Simulation summary

| Compound | Case | Theory | Remark | Result |
|---|---|---|---|---|
| the reaction Al(CH3CH(CH2)CH3)F* → AlF* + CH3CH(CH2)CH3* on Al-terminated Al3Ta(110) | - | rev-vdW-DF2 | the saddle has no imaginary mode on a rigid slab | transition-state Al–C bond length for the bond being broken 4.16 angstrom; ZPE(TS) − ZPE(reactant state) -0.02 eV |
| amorphous In-Ga-Zn oxide (In:Ga:Zn = 1:3:2) | O atom (bonded to 2 Ga and 1 Zn; 3.17 Å from the defect) at interstitial H (charge +1; as a hydroxyl; nearest metals Zn at 2.4 Å, Ga at 2.4 Å, In at 2.7 Å, Zn at 3.1 Å and In at 3.1 Å) | HSE06 on r2SCAN geometries | such values missed their lab check; a learned potential made the glass | C_Q(¹⁷O) 5.35 MHz |